First-principles data

DFT-PBEsol run on β-cristobalite silicon(IV) oxide [I-42d] (remark: doubtful) finished: lattice constant a = 5.005 Å; vs expt.: a = 5.07, c = 7.17 Å (β-cristobalite)
DFT-PBEsol run on cubic C1 Sc3 Zn1 [Pm-3m] finished: calculated band gap = 0.0 eV
DFT-PBEsol run on PdNiSi4 [P4/mmm], on the lattice of CoNiSi4 finished: density of states within about 0.2 eV of the Fermi level = 0.263 states/eV per atom, Drude plasma energy (mean over directions) = 4.790 eV, Drude plasma energy (in the basal plane) = 4.631 eV, Drude plasma energy (along c) = 5.094 eV, resistivity times mean free path, ρλ (mean over directions) = 16.29 10⁻¹⁶ Ω m², resistivity times mean free path, ρλ (in the basal plane) = 17.86 10⁻¹⁶ Ω m²
HSE06@PBE run on tetragonal Bi2 Br1 Lu1 O4 [P4/mmm] finished: calculated band gap = 2.3 eV
DFT (LDA) run on antifluorite sodium monoxide (remark: without LO-TO splitting) finished: top optical phonon = 304 cm-1
PET-MAD-S 1.6 (machine-learned potential) run on AlB2-type titanium diboride [P6/mmm], +2.4% uniaxial strain along [1-100] finished: energy relative to the unstrained cell = 7.482 meV/atom, uniaxial stress, positive in tension = 11.58 GPa
DFT-PBEsol run on Y4PS3 [Pm-3m] finished: density = 4.833 g/cm³, mean distance to the nearest neighbour = 2.747 Å, lattice constant a = 5.495 Å, mean distance from S to its 6 nearest neighbours = 2.747 Å, mean distance from P to its 6 nearest neighbours = 2.747 Å
DFT-PBEsol run on B1 lead monoselenide finished: Poisson's ratio (Hill average) = 0.268, longitudinal speed of sound in a polycrystal = 3.334 km/s, transverse speed of sound in a polycrystal = 1.877 km/s, elastic Debye temperature = 203.8 K; vs expt.: Poisson's ratio 0.27 (polycrystal, PECS sintered), longitudinal speed of sound 3200 m/s (300 K, ultrasonic pulse-echo), transverse speed of sound 1760 m/s (NaCl type), Debye temperature 144 K